When Sc₂InN₃ (P3̄m1) (pressure: 1.5 GPa) is calculated with DFT-PBE, the change in volume is -0.789 %.

When LaLuO₃ (P3̄m1) (pressure: 6 GPa) is calculated with DFT-PBE, the change in volume is -4.256 %.

We ran PBE+D3(BJ) on In2SeS (P63mc) (at 2 GPa) and found that its change in volume is -5.700 %.

When hcp Ru (P63/mmc) (at 7.5 GPa) is calculated with DFT-PBEsol, the change in volume is -2.022 %.

When ZrW3TiC5 (R3m) (at 12 GPa) is calculated with DFT-PBEsol, the change in volume is -3.352 %.

We ran DFT-PBE on Cs₂Se (P6₃/mmc) (pressure: 0.5 GPa) and found that its change in volume is -3.752 %.

We ran DFT-PBEsol on GaAlO₃ (R3c) (pressure: 2.5 GPa) and found that its change in volume is -1.062 %.

We ran r2SCAN+D3(BJ) on NbMoS3Se (P3m1) (at 1.5 GPa) and found that its change in volume is -2.964 %.

We ran DFT-r2SCAN on W5Mo2N7 (P-6m2) (at 2 GPa) and found that its change in volume is -0.524 %.

When TiSnSi₂O₈ (P3) (pressure: 1.5 GPa) is calculated with DFT-PBEsol (remark: doubtful), the change in volume is -5.266 %.

When BeCe₂As₂Te (P6̄m2) (pressure: 3 GPa) is calculated with DFT-PBEsol, the change in volume is -6.025 %.

When Na₄MnN₂S (P4/mmm) (pressure: 1.5 GPa) is calculated with DFT-r2SCAN, the change in volume is -2.730 %.

We ran DFT-PBE on Pb₂MnHgO₄ (P4/mmm) (pressure: 5 GPa) and found that its change in volume is -12.36 %.

We ran DFT-PBEsol on CoCuIn2 (P-6m2) (at 12 GPa) and found that its change in volume is -9.062 %.

When Ru₆Ir (P3̄m1) (pressure: 6 GPa) is calculated with DFT-PBEsol, the change in volume is -1.612 %.

When ZrTiS₄ (P4̄m2) (pressure: 8 GPa) is calculated with DFT-PBEsol, the change in volume is -6.580 %.